Calculated properties

crystal; system; method; remark; core-level Ni 2p3/2 binding-energy shift (relative to the substrate's own line) [eV]; initial-state part of the Ni 2p3/2 shift (relative to the substrate's own line) [eV]; final-state (screening) part of the Ni 2p3/2 shift (relative to the substrate's own line) [eV]
clean NiSi(010) (Pnma setting, b the shortest axis); "surface Ni atom (bonded to 4 Si, and to F of the adsorbate; 0.1 Å above the adsorbate-free surface's top heavy atom) beside intact adsorbed WF6, surface coverage 0.89 nm⁻²"; r2SCAN ΔSCF on r2SCAN+rVV10 geometries; "its lab check passed, but had no case like this; the thin slab distorts; the surface is metastable, as it has a lower form; partly dissociated, with a bond stretched by over 18%; at best metastable, as a reacted form is lower"; -1.01; -0.94; -0.07